When CuS (P63mc) is calculated with DFT (r2SCAN) (remark: doubtful: it includes the strain energy of another functional's geometry), the energy of formation is -0.27 eV per atom. Experiment gives CuS (covellite, P63/mmc) a formation enthalpy of -53.1 kJ/mol (298.15 K). We ran DFT-PBEsol on cubic perovskite lead metastannate (external pressure of 8 GPa) and found that its lattice constant a is 4.008 Å, its density is 9.646 g/cm³, its mean distance to the nearest neighbour is 2.170 Å, its shortest distance from Sn to its first shell of neighbours is 2.004 Å, its longest distance from Sn to its first shell of neighbours is 2.004 Å and its change in volume is -4.275 %. In experiments on PbSnO3 (phase not stated) at ambient pressure, the density is 8.1 g/cm³.